adsorbate-free Mo (110) facet, surface Mo atom (bonded to H and 10 Mo, and to C of the adsorbate; level with the adsorbate-free surface's top heavy atom) beside intact adsorbed CoCp2, adsorption density 0.89 nm⁻² by r²SCAN on r²SCAN+rVV10 geometries (remark: partly dissociated, with a bond stretched by over 18%) -> Bader charge of Mo (ground state) 0.16 e, Bader charge of Mo (with the core hole, counting its charge) -0.30 e